Sn migration by the vacancy mechanism in CaF2 (space group Fm-3m) (path: the lowest for long-range travel, on Ca's site, paired with a vacancy of Ca, charge 0) was studied in DFT-PBEsol (remark: a rival form or path lies close; not checked against measurements), where its migration volume (positive if pressure raises the barrier) equals 17.0 Å³, its slope of the migration barrier with tensile biaxial strain in the (001) plane (minimum over orientations) equals -185 meV/%, its slope of the migration barrier with tensile biaxial strain in the (001) plane (maximum over orientations) equals -51 meV/%, its slope of the migration barrier with tensile strain under uniaxial stress along [110] (minimum over orientations) equals -90 meV/% and its slope of the migration barrier with tensile strain under uniaxial stress along [110] (maximum over orientations) equals 64 meV/%.

Within RPBE on r2SCAN geometries, a substitutional magnesium impurity at the aluminum site in cubic PtAl2 (space group Fm-3m) (remark: not checked against measurements) is found to have a solution energy (against bulk Mg and bulk Al) of 0.47 eV.

Within r2SCAN+rVV10, initially unpassivated silicon (111), 2×2 adatom model with rest atoms, after adsorbing 1.3 fluorine atoms per nm² (surface area of 1.53 nm² per cell) (remark: from a provisional projection) is found to have a mean ICOHP of the intact back bonds to Si before the modification (surface Si bonded to 1 F of the added atoms) of -4.62 eV and a mean ICOHP of the intact back bonds to Si after the modification (surface Si bonded to 1 F of the added atoms) of -4.65 eV.

An In atom (bonded to 6 O; 3.89 Å from the defect) at an O vacancy holding one H (charge +1; as H on metal; the missing O was bonded to 2 In and 1 Ga; nearest metals Ga at 2.0 Å, In at 2.3 Å, In at 2.7 Å, Zn at 3.7 Å and Ga at 3.8 Å) in amorphous 10:1:1 indium-gallium-zinc oxide was studied in HSE06 on r2SCAN geometries (remark: such values missed their lab check, which had only other elements; a learned potential made the glass), where its quadrupole coupling C_Q of ¹¹⁵In equals 106 MHz.

Within DFT-HSE06, a Si• dangling bond, back-bonded to C, C and O, near the SiO2/3C-SiC(001) interface (0.8 Å into the 3C-SiC from interface 1) (remark: one site in one model; one charge is only metastable; this method failed its lab check) is found to have a vertical level above valence band of 3C-SiC (charge -1 to 0) of 1.45 eV, a relaxation energy after the vertical transition (charge -1 to 0) of 1.22 eV and a mass-weighted displacement ΔQ between the charge states (0/-1) of 3.3 amu^½ Å.

Mg-Ti co-doped h-BN-like AlN (16.7% Mg, 16.7% Ti of cation sites), constrained to be planar (-3% biaxial strain relative to the wurtzite phase's (0001) plane, one Al32Mg8Ti8N48 SQS cell) was studied in DFT-r2SCAN (remark: not checked against measurements), where its energy relative to the wurtzite film equals 503.2 meV per formula unit.

A Si atom (in C3H9Si; bonded to 3 C, and to O of the surface) of reacted SiMe3(NMe2) (split into C3H9Si (on O) and C3H9N (with CH3 from the slab, with no bond to the surface)) on (101) surface of α-cristobalite SiO2 with OCH3 at a coverage of 4.9 nm⁻² (surface concentration Γ = 0.61 nm⁻²) was studied in r2SCAN ΔSCF on r2SCAN+rVV10 geometries (remark: its lab check passed, but had no case like this; other products may be lower), where its core-level Si 2p3/2 binding energy (from the vacuum level of the adsorbate-free surface, calibrated to one measured line) equals 105.54 eV, its core-level Si 2p3/2 binding-energy shift (relative to the substrate's own line) equals -2.07 eV, its initial-state part of the Si 2p3/2 shift (relative to the substrate's own line) equals -1.73 eV and its final-state (screening) part of the Si 2p3/2 shift (relative to the substrate's own line) equals -0.34 eV.

The complex formed by a substitutional lanthanum impurity at the zirconium site and a substitutional niobium impurity at the zirconium site in monoclinic ZrO2 (space group P2_1/c) (charge -1, spin 1/2, about C1 symmetry, nucleus: Nb with 7 O at 1.98 to 2.29 Å, part of the defect and with the most spin) was studied in PBEsol on HSE06 geometries (remark: transition-metal guests' couplings missed their lab check; much of the isotropic part may be the PAW potential's error; the PAW potential put a test molecule's isotropic part far off; the orbital term is left out, and may be large), where its isotropic ⁹³Nb hyperfine coupling a equals -133 MHz.

Within B2GP-PLYP-D3(BJ)//ωB97X-D3(BJ), the gas-phase DEA channel Cr(C2H4)(CO)5 + e⁻ → Cr(CO)5⁻ + C2H4 (remark: not checked against measurements; spin-contaminated) is found to have a thermochemical threshold energy at 0 K of -0.43 eV.

Within DD-PBE0 + transition-state theory with r2SCAN prefactors, H at an interstitial site in amorphous In-Zn oxide (In:Zn = 2:1 at. ratio) (168-atom model no. 8) (remark: a learned potential made the glass; the activation energy is too high, to judge by measurements; corrected for the glass's own relaxation) is found to have a log10 of the defect's diffusivity in cm²/s (charge +1, at 100 °C) of -17.0, a log10 of the defect's diffusivity in cm²/s (charge +1, at 200 °C) of -13.6, a log10 of the defect's diffusivity in cm²/s (charge +1, at 300 °C) of -11.4 and a log10 of the defect's diffusivity in cm²/s (charge +1, at 400 °C) of -9.9.

Within r2SCAN with HSE06 band edges, a substitutional rhodium impurity at the scandium site in bixbyite Sc2O3 (8a site, CN = 6 (O), d_avg = 2.12 Å) (remark: a further charge may be stable) is found to have a lowest stable charge of -4 e.

Within harmonic transition-state theory on optB88-vdW//rev-vdW-DF2, the reaction CH3OH* → CH3O* + H* on Ru(10-15) precovered with 1.2 dmbd per nm² (1.69 nm² cell, dmbd: 2,3-dimethylbutadiene) (remark: the same calculation in rev-vdW-DF2 missed its lab check on clean surfaces' barriers; any barrier to entering the layer is left out) is found to have a log10 of the reaction probability per collision from the gas (300 °C, if the layer doesn't block it) of 0.0.

A Cl atom (bonded to Cl, and to O of the surface) of intact adsorbed Cl2 on (0001) face of wurtzite-structure ZnO after hydroxylation, carrying 5.6 OH bridges per nm² (surface concentration Γ = 0.92 nm⁻²) was studied in r2SCAN+rVV10 (remark: the slab has an unscreened polarization field; partly dissociated, with a bond stretched by over 18%; at best metastable, as a reacted form is lower; a bond of the surface opens), where its bond length Cl-Cl equals 2.38 Å, its bond length Cl-O (to the surface) equals 1.94 Å and its height above the adsorbate-free surface's top heavy atom equals 1.0 Å.

Within DFT-r2SCAN, a single Br atom inserted into amorphous TaN (mean over sampled cells, zero-point vibrations neglected) (remark: not checked against measurements; a saddle's energy may be too low, if the glass itself settled; a site's energy may be too low, if the glass itself settled; a most stable site has a host atom moved to another place, and a lower one may have been missed; a cell of the glass isn't fully settled; the settled glass's own saddles weren't calculated, which makes the barrier unsure; for H in metallic glasses such barriers are mostly above the measured ones; a learned potential made the glass) is found to have an activation energy of diffusion of 5.26 eV.

An O atom (bonded to 3 Ga; 3.86 Å from the defect) at interstitial H (charge +1; as a hydroxyl; nearest metals Ga at 2.5 Å, In at 2.6 Å, Ga at 2.6 Å, Ga at 2.7 Å and In at 2.8 Å) in a-InGaO (In:Ga = 1:5) was studied in LAK on r2SCAN geometries (remark: such values missed their lab check; a learned potential made the glass), where its quadrupole coupling C_Q of ¹⁷O equals 5.70 MHz.

SiH3CH3* splitting into CH3* and SiH3* on the (112) facet of tetragonal WSi2, Si-terminated, with 14.5 Si per nm² preadsorbed (in-plane cell area 1.24 nm²) was studied in RPBE//rev-vdW-DF2 (remark: the surface itself rearranges; the layer rearranges into a lower form than its reference; an adsorbed state may be short-lived; the search may have missed a lower arrangement of the layer), where its activation barrier from the adsorbed reactant equals 1.97 eV.